Computed values

[transition-state theory on HSE06-D3(BJ)//r2SCAN+rVV10] amorphous Ta2O5 with 4.7 OH per nm², tricarbonyl(trimethylenemethane)ruthenium adsorbed on a full inhibitor layer of butanethiol (bound by BuSH + OH* → C4H9S* + H2O; 3.1 per nm²), 1.27 nm² cell (remark: not checked against measurements; one patch of a glass that a learned potential made; the slab has a lower form; with estimated vibrations): Arrhenius activation energy of molecular desorption at 250 °C = 0.57 eV, lg(k_des/s⁻¹), molecular desorption, T = 150 °C = 10.8, lg(k_des/s⁻¹), molecular desorption, T = 250 °C = 12.1, lg(k_des/s⁻¹), molecular desorption, T = 350 °C = 13.0
[transition-state theory on optB88-vdW//r2SCAN+rVV10] amorphous Si3N4 with 4.3 NH2 and 4.3 NH per nm², tricarbonyl(trimethylenemethane)ruthenium adsorbed on a full inhibitor layer of pivalic acid (bound by tBuCOOH + NH2* → C5H9O2* + NH3; 3.4 per nm²), less one molecule per cell,, 1.16 nm² cell (remark: not checked against measurements; one patch of a glass that a learned potential made; the slab has a lower form; with estimated vibrations): Arrhenius activation energy of molecular desorption at 250 °C = 0.86 eV, lg(k_des/s⁻¹), molecular desorption, T = 150 °C = 7.3, lg(k_des/s⁻¹), molecular desorption, T = 250 °C = 9.3, lg(k_des/s⁻¹), molecular desorption, T = 350 °C = 10.6
[transition-state theory on optB88-vdW//r2SCAN+rVV10] TiN(100) (clean surface), chlorotrimethylsilane adsorbed, 1.16 nm² cell (remark: not checked against measurements; its electronic state is in doubt): Arrhenius activation energy of molecular desorption at 250 °C = 0.61 eV, lg(k_des/s⁻¹), molecular desorption, T = 150 °C = 8.9, lg(k_des/s⁻¹), molecular desorption, T = 250 °C = 10.3, lg(k_des/s⁻¹), molecular desorption, T = 350 °C = 11.2, lg(k_des/s⁻¹), molecular desorption, T = 450 °C = 11.9
[transition-state theory on optB88-vdW//r2SCAN+rVV10] OH-terminated amorphous Al₂O₃ (7.2 OH nm⁻²), MoO2Cl2 adsorbed on a full inhibitor layer of methanethiol (bound by MeSH + OH* → CH3S* + H2O; 4.5 per nm²), 1.11 nm² cell (remark: not checked against measurements; one patch of a glass that a learned potential made; the slab has a lower form; with estimated vibrations): Arrhenius activation energy of molecular desorption at 400 °C = 1.01 eV, lg(k_des/s⁻¹), molecular desorption, T = 250 °C = 7.5, lg(k_des/s⁻¹), molecular desorption, T = 400 °C = 9.7, lg(k_des/s⁻¹), molecular desorption, T = 550 °C = 11.1
[transition-state theory on rev-vdW-DF2//r2SCAN+rVV10] bare Mo(110), GaCl3 adsorbed on a full inhibitor layer of aniline (bound by aniline → C6H6N* + ½ H2; 2.6 per nm²), less one molecule per cell,, 1.54 nm² cell (remark: not checked against measurements; with estimated vibrations): Arrhenius activation energy of molecular desorption at 250 °C = 1.41 eV, lg(k_des/s⁻¹), molecular desorption, T = 150 °C = 0.4, lg(k_des/s⁻¹), molecular desorption, T = 250 °C = 3.6, lg(k_des/s⁻¹), molecular desorption, T = 350 °C = 5.8
[transition-state theory on rev-vdW-DF2//r2SCAN+rVV10] amorphous SiO2 with 4.1 OH per nm², pivalic acid adsorbed, 1.45 nm² cell (remark: not checked against measurements; one patch of a glass that a learned potential made; the slab has a lower form): Arrhenius activation energy of molecular desorption at 250 °C = 1.13 eV, lg(k_des/s⁻¹), molecular desorption, T = 150 °C = 5.1, lg(k_des/s⁻¹), molecular desorption, T = 250 °C = 7.7, lg(k_des/s⁻¹), molecular desorption, T = 350 °C = 9.5, lg(k_des/s⁻¹), molecular desorption, T = 450 °C = 10.7
[transition-state theory on ωB97M-V//r2SCAN+rVV10] OH-terminated amorphous HfO₂ (6.7 OH nm⁻²), PH3 adsorbed, 1.19 nm² cell (remark: not checked against measurements; one patch of a glass that a learned potential made): Arrhenius activation energy of molecular desorption at 250 °C = 0.49 eV, lg(k_des/s⁻¹), molecular desorption, T = 150 °C = 9.0, lg(k_des/s⁻¹), molecular desorption, T = 250 °C = 10.1, lg(k_des/s⁻¹), molecular desorption, T = 350 °C = 10.9, lg(k_des/s⁻¹), molecular desorption, T = 450 °C = 11.4
[transition-state theory on optB88-vdW//r2SCAN+rVV10] OH-terminated amorphous TiO₂ (4.1 OH nm⁻²), tetrakis(dimethylamido)hafnium adsorbed on a full inhibitor layer of trimethoxy(propyl)silane (bound by Si(nPr)(OMe)3 + H* → SiC5H13O2* + CH4O; 2.0 per nm²), 1.46 nm² cell (remark: not checked against measurements; one patch of a glass that a learned potential made; with estimated vibrations): Arrhenius activation energy of molecular desorption at 250 °C = 1.11 eV, lg(k_des/s⁻¹), molecular desorption, T = 150 °C = 5.8, lg(k_des/s⁻¹), molecular desorption, T = 250 °C = 8.4, lg(k_des/s⁻¹), molecular desorption, T = 350 °C = 10.1